Calculations on IrNi₂Fe₅ (I4/mmm, #139) with r2SCAN meta-GGA yield a DOS(E_F) of 0.77 per eV per atom.
With r2SCAN meta-GGA, we obtain for MnMgSc₂C (P4/mmm, #123) a DOS(E_F) of 0.60 per eV per atom.